As measured, Sr3(PO4)2 (R-3m) has a density of 4.53 g/cm³ (trigonal). α-strontium orthophosphate in R3̄m was studied in r²SCAN, where its volumetric mass density equals 4.52 g cm⁻³, its decomposition energy ΔEd (compound minus competing phases) equals -48 meV per atom and its cohesive energy Ec equals 5.84 eV per atom.